Computed values

crystal & symmetry & system & method & remark & net magnetic moment [μB/atom] \\
\hline
O₅SiV₂ & I4₁/amd, No. 141 & uniaxially strained by -4.5% along [001] & HSE06 hybrid DFT & - & 0.5 \\
InO₄Os & P2₁/c, No. 14 & - & optPBE-vdW & - & 0.1 \\
Al₃Co₄Ge & Pmmm, No. 47 & - & DFT (PBEsol) & - & 0.2 \\
L12 Co₃Ti & - & - & MN15-L & doubtful & 0.7 \\
BaCu₃O₄ & Cmmm, No. 65 & - & DFT (PBEsol) & - & 0.1 \\
AgCo₂Zr₂ & Immm, No. 71 & - & DFT (PBEsol) & - & 0.0 \\
Ta2Mn2IrRh3 & Fmmm & - & HSE06 hybrid DFT & doubtful: it relaxed to a cell whose proportions differ from the given one's by over 8% & 1.0 \\
Zr2VW & R-3m & - & v2-sregTM & - & 0.0 \\